With r2SCAN, we obtain for RbRuS2 [C2/c] a unit-cell parameter a of 7.185 Å, a length of lattice vector b of 11.55 Å, a c lattice constant of 5.465 Å, a ρ of 3.969 g cm⁻³, a mean nearest-neighbor separation of 2.538 Å and a lattice angle β of the conventional cell of 112.4 deg. In the lab, unstrained CdSiP2 (chalcopyrite, I-42d) shows a = 5.678, c = 10.431 Å (298 K) and a density of 4 g/cm³. Calculations on chalcopyrite CdSiP2 (biaxial ε∥ = -1.5%, (001) plane) with HSE06 yield a unit-cell parameter a of 5.608 Å, a c lattice constant of 10.67 Å, a ρ of 4.007 g cm⁻³, a mean nearest-neighbor separation of 2.324 Å, a minimum first-shell coordination distance d_min of Cd of 2.548 Å and a first-shell Cd bond distance (max.) of 2.548 Å. With r2SCAN, we obtain for CoPtNi2Si4 [Fmm2] (I4mm atomic arrangement with 100% mixed pairs) a unit-cell parameter a of 5.178 Å, a length of lattice vector b of 5.179 Å, a c lattice constant of 14.32 Å, a ρ of 8.366 g cm⁻³ and a mean nearest-neighbor separation of 2.301 Å. In the lab, CO2 (C2 type, Pa-3) at ambient pressure shows a = 5.63 Å. In the lab, CO2 (dry ice, Pa-3) at ambient pressure shows a density of 1560 kg/m³. With HSE06+D3, we obtain for CO2 [Pa-3] (at 4 GPa) a unit-cell parameter a of 5.229 Å, a ρ of 2.045 g cm⁻³, a mean nearest-neighbor separation of 1.159 Å, a minimum first-shell coordination distance d_min of O of 1.159 Å, a first-shell O bond distance (max.) of 1.159 Å and a relative change in volume ΔV/V0 of -21.29 %. Calculations on SrLaCuS3 [Cmcm] with r2SCAN yield a unit-cell parameter a of 4.054 Å, a length of lattice vector b of 12.97 Å, a c lattice constant of 10.86 Å, a ρ of 4.495 g cm⁻³, a mean nearest-neighbor separation of 2.551 Å and a minimum first-shell coordination distance d_min of La of 2.867 Å. Calculations on Fe3Si4 [C2/m] (no spin) with r2SCAN yield a unit-cell parameter a of 10.90 Å, a length of lattice vector b of 3.597 Å, a c lattice constant of 4.641 Å, a ρ of 5.333 g cm⁻³ and a mean nearest-neighbor separation of 2.270 Å. With r2SCAN, we obtain for YCu2AlIn [I4mm] (at 5 GPa) a unit-cell parameter a of 4.215 Å, a c lattice constant of 10.10 Å, a ρ of 6.626 g cm⁻³, a mean nearest-neighbor separation of 2.549 Å and a ⟨d⟩ from the In site to its 5 NNs of 2.542 Å. With r2SCAN, we obtain for Ga4N3P [R3m] (at 8 GPa) a unit-cell parameter a of 3.282 Å, a c lattice constant of 32.79 Å, a ρ of 5.730 g cm⁻³, a mean nearest-neighbor separation of 1.968 Å, a minimum first-shell coordination distance d_min of N of 1.921 Å and a first-shell N bond distance (max.) of 1.984 Å.